DFT results

Q: What does a learned potential, on a structure that it relaxed and DFT didn't give for L21 Ru2VGe (partner: Cu(001), face: (1 0 0))?
A: The interfacial work of adhesion to (001)-oriented copper, with both relaxation and energies from an ML potential rather than DFT is 3.68 J/m2 and the Wad/W_coh with Cu(001) (MLIP energies and geometry, not DFT-relaxed) is 0.97.

Task: estimate the a learned potential, on a structure that it relaxed and DFT didn't result for TaCoSi in Pnma, No. 62 (partner: Cu(001)).
Answer: interfacial work of adhesion to (001)-oriented copper, with both relaxation and energies from an ML potential rather than DFT 3.93 J/m2 and Wad/W_coh with Cu(001) (MLIP energies and geometry, not DFT-relaxed) 1.03

Q: What does a learned potential, on a structure that it relaxed and DFT didn't give for AlB2-type hafnium diboride in P6/mmm, No. 191 (partner: Cu(001), face: (0 0 1))?
A: The interfacial work of adhesion to (001)-oriented copper, with both relaxation and energies from an ML potential rather than DFT is 3.86 J/m2.